Calculated properties

| compound | space group | case | method | remark | density of states within about 0.4 eV of the Fermi level [states/eV per atom] | spin polarisation near the Fermi level [%] | net spin moment of the cell [μB] | largest spin moment on one atom [μB] |
|---|---|---|---|---|---|---|---|---|
| tetragonal MoFeIr6 | P4/mmm, tetragonal | W at the Mo position, 1 in every 4 substituted | MS1 | not the ground state | 0.722 | 15.51 | 15.19 | 3.232 |